| Compound | Symmetry | Method | E_f [eV per atom] | measured |
|---|---|---|---|---|
| DyAs | Fm-3m | PBE+D3 | -1.58 | formation enthalpy = -78.1 kcal/mol (NaCl structure) |
| RbPb2Br5 | I4/mcm | HSE06+D3 | -1.26 | - |
| RhSi | P21/c | optB86b-vdW | -0.78 | RhSi (P213): formation enthalpy = -122.17 kJ/mol |
| rock-salt YS | - | PBE+D3 | -2.17 | - |